First-principles data

DFT-r2SCAN predicts that monoclinic Mo2Nb4ZrHfB8 (space group P2/m, no. 10) has a mean Zr–neighbor distance (6 nearest neighbors) of 2.395 Å and a mean Hf–neighbor distance (6 nearest neighbors) of 2.385 Å.
DFT-r2SCAN predicts that orthorhombic hafnium zirconium molybdenum germanide Hf3ZrMo2Ge4 (space group Amm2, no. 38) has a mean Zr–neighbor distance (6 nearest neighbors) of 2.774 Å.
DFT-r2SCAN predicts that NaZr3O6 (space group Cm) has a mean Zr–neighbor distance (6 nearest neighbors) of 2.144 Å.
DFT-HSE06 gives orthorhombic ZrAl4SiO10 (space group Amm2, no. 38) a mean Zr–neighbor distance (6 nearest neighbors) of 2.077 Å.
r²SCAN+D3(BJ) gives monoclinic VTiZrHfTe8 (space group Cm, no. 8) a mean Zr–neighbor distance (6 nearest neighbors) of 2.880 Å and a mean Hf–neighbor distance (6 nearest neighbors) of 2.860 Å.
DFT-r2SCAN gives monoclinic hafnium zirconium nitride Hf3ZrN4 (space group C2/c, no. 15) a mean Zr–neighbor distance (6 nearest neighbors) of 2.313 Å.
r²SCAN+D3(BJ) predicts that monoclinic hafnium zirconium chloride HfZrCl8 (space group P2, no. 3) has a mean Zr–neighbor distance (6 nearest neighbors) of 2.498 Å and a mean Hf–neighbor distance (6 nearest neighbors) of 2.468 Å.
DFT-r2SCAN gives triclinic V2Nb2Zr3HfN8 (space group P1, no. 1) a mean Zr–neighbor distance (6 nearest neighbors) of 2.227 Å.
DFT-HSE06 gives monoclinic Sn4ZrHfBa2O14 (space group C2, no. 5) a mean Zr–neighbor distance (6 nearest neighbors) of 2.107 Å and a mean Hf–neighbor distance (6 nearest neighbors) of 2.088 Å.
rVV10 gives HfZrVTe6 (space group Cm) a mean Zr–neighbor distance (6 nearest neighbors) of 2.916 Å and a mean Hf–neighbor distance (6 nearest neighbors) of 2.897 Å.
DFT-r2SCAN gives orthorhombic zirconium vanadium molybdenum germanide ZrVMoGe2 (space group Pmc2_1, no. 26) a mean Zr–neighbor distance (6 nearest neighbors) of 2.744 Å.
DFT-HSE06 gives triclinic magnesium zirconium titanium oxide Mg4ZrTi3O12 (space group P-1, no. 2) a mean Zr–neighbor distance (6 nearest neighbors) of 2.072 Å.